Calculated properties

the gas-phase reaction MoO2Cl2(NH2Me) → MoO2Cl2 + MeNH2; ωB97M(2)//PBE0-D3(BJ) (remark: this method missed its lab check); BDE at 298 K: 88.3 kJ mol⁻¹
gas-phase reaction RhCp(CO)(PH3) → RhCp(PH3) + CO; ωB97M(2)//PBE0-D3(BJ) (remark: not checked against measurements; a species has a lower, rearranged form); BDE at 298 K: 255.4 kJ mol⁻¹
gas-phase reaction Li(tfac) → Li + tfac, tfac: trifluoroacetylacetonato; PBE0-D3(BJ) (remark: not checked against measurements); BDE at 298 K: 488.0 kJ mol⁻¹; reaction entropy ΔSr (298 K, 1 bar): 136 J/(mol K)
gas-phase reaction GeH3(OMe) → GeH3 + OMe; ωB97M(2)//PBE0-D3(BJ) (remark: not checked against measurements); BDE at 298 K: 366.7 kJ mol⁻¹
the gas-phase reaction SbH2(NEtMe) → SbH2 + NEtMe; PBE0-D3(BJ) (remark: not checked against measurements); BDE at 298 K: 191.2 kJ mol⁻¹; reaction entropy ΔSr (298 K, 1 bar): 176 J/(mol K)
gas-phase reaction AsH2(NEtMe) → AsH2 + NEtMe; CCSD(T)//PBE0-D3(BJ) (remark: not checked against measurements); BDE at 298 K: 224.7 kJ mol⁻¹
gas-phase reaction Rh(CO)3 → Rh(CO)2 + CO; PBE0-D3(BJ) (remark: not checked against measurements); BDE at 298 K: 142.3 kJ mol⁻¹; reaction entropy ΔSr (298 K, 1 bar): 144 J/(mol K)
the gas-phase reaction CuH → Cu + H; PBE0-D3(BJ) (remark: not checked against measurements); BDE at 298 K: 253.1 kJ mol⁻¹; reaction entropy ΔSr (298 K, 1 bar): 85 J/(mol K)